Computed values

Calculations on the reaction Rh(CH2CHCHCH2)(Cp)* + O* → Rh(cyclo[CCHCHCHCH])(CH2CHCHCH2)* + OH* on Rh(111) precovered with 10.2 O per nm² (cell cross-section 1.57 nm^2) with RPBE//rev-vdW-DF2 (remark: an adsorbate's ring lies on the surface, and has nearly left its metal; the barrier may be too high, as the path starts above the reactants' lowest state) yield a barrier height from the separately adsorbed reactants of 0.41 eV.